Computed values

crystal & symmetry & theory & remark & current spin polarization along the optimal direction [%] & maximum altermagnetic splitting ΔE_max [eV] & average altermagnetic spin splitting [eV] \\
\hline
Ce2Cl4F & Ama2 & r²SCAN+U & not an altermagnet, but too close in energy to one to be ranked & 0.00 & 0.00 & 0.000 \\
Co2Ni & Fd-3m & r²SCAN & not an altermagnet & 0.00 & 0.00 & 0.000 \\
manganese molybdate & P-421m & r²SCAN+U & not an altermagnet & 0.00 & 0.00 & 0.000 \\
CrFO4SiV & C2/c & r²SCAN & not an altermagnet & 0.00 & 0.00 & 0.000 \\
Cu2O3Zn & I-4m2 & r²SCAN+U & not an altermagnet & 0.00 & 0.00 & 0.000 \\
FeO & C2/c & r²SCAN+U & not an altermagnet & 0.00 & 0.00 & 0.000 \\
2H-BaMnO3 & P63/mmc & r²SCAN & not an altermagnet & 0.00 & 0.00 & 0.000 \\
Cu2OCl2 & Fddd & r²SCAN+U & not an altermagnet & 0.00 & 0.00 & 0.000 \\
FeGeLaO5 & C2/c & r²SCAN & not an altermagnet & 0.00 & 0.00 & 0.000 \\
O4TcTi & P2/c & r²SCAN+U & not an altermagnet & 0.00 & 0.00 & 0.000 \\
dinickel trioxide & R-3c & r²SCAN+U & not an altermagnet & 0.00 & 0.00 & 0.000 \\
Mn2O3S2Y2 & I-4m2 & r²SCAN & not an altermagnet & 0.00 & 0.00 & 0.000 \\